First-principles data

CsErSe2 [R-3m]
functional: MACE-MPA-0 (machine-learned potential)
Hill-averaged shear modulus G_H: 22.74 GPa
VRH Young's modulus: 55.95 GPa
stiffness matrix element C11: 67.73 GPa
stiffness matrix element C12: 17.87 GPa
stiffness matrix element C13: 18.05 GPa
stiffness matrix element C33: 67.45 GPa